Calculated properties

[PBEsol] Be-doped Σ5 (310)[001] symmetric tilt grain boundary of bcc Mo, 0.78 nm² per solute atom (remark: the same calculation in r2SCAN missed its lab check): segregation energy from a substitutional site in bulk Mo (negative if bound) (most stable site) = -1.07 eV
[PBE0-D3(BJ)/SMD//B3LYP-D4] water attack that cleaves the Ta–N bond of the oxidized tantalum nitride surface model TaO(OH)2-NHTaO(OH)2 in an aqueous medium, +3 explicit H2O, pure H2O, hydrolysis (remark: this method missed its lab check; includes the metal's uptake of water; the metal may hold too few waters; forms with a further bridge, which can be much lower, were left out): Gibbs energy of the transition state relative to the separated reactants (Ta-N breaks, 25 °C) = -56.7 kJ/mol, Gibbs energy of the product complex relative to the separated reactants (25 °C) = -144.2 kJ/mol
[G₀W₀@r²SCAN + r²SCAN relaxation energies] rhombohedral BaTiO3 [R3m], interstitial N (remark: a lower state may be missing; the host's gap is unsure; not converged with the cell's size; not checked against measurements): transition level above valence band (+3/+2) = 1.15 eV, transition level above valence band (0/-1) = 2.62 eV
[r2SCAN] Ru substituted for Mo at the (211) twin boundary of C11b-type MoSi2, Mo substitutional site, 1.6 Å off the boundary plane, 1 solute/0.85 nm² (remark: not checked against measurements): segregation energy from a substitutional site in bulk MoSi2 (negative if bound) = -0.55 eV
[PBEsol on HSE06 geometries] monoclinic HfO2 [P21/c], Nb on Hf's site next to Zr on Hf's site, charge 0, spin 1/2, about C1 symmetry, nucleus: Hf with 7 O at 2.04 to 2.26 Å, 3.29 Å from the atom with the most spin (remark: hardly checked against measurements for such a metal; the isotropic part lacks core polarization): isotropic ¹⁷⁷Hf hyperfine coupling a = 6.26 MHz, axial ¹⁷⁷Hf hyperfine coupling b (A∥ = a + 2b) = 0.30 MHz
[LAK on r²SCAN geometries] a-InGaZnO (In:Ga:Zn = 5:1:3), O atom (bonded to 3 In at 2.08 to 2.10 Å), no defects, quench #6 (remark: such values missed their lab check; a learned potential made the glass): quadrupole coupling C_Q of ¹⁷O = 3.79 MHz
[rev-vdW-DF2] carbon-depositing step CCC* → C2* + C* on mixed cobalt/silicon-terminated CoSi2(110) (remark: not checked against measurements): reaction energy (each species adsorbed separately) = 0.55 eV
[r²SCAN+rVV10] SiMe3Cl adsorbed on chlorinated α-Al2O3(0001), with 5.1 terminal Cl and 5.1 bridging OH per nm², coverage 0.73 per nm², intact: deformation energy of the surface = 0.35 eV, deformation energy of the adsorbate = 0.05 eV, interaction energy of the deformed adsorbate and surface = -0.77 eV, nonlocal dispersion term of the adsorption energy = -0.38 eV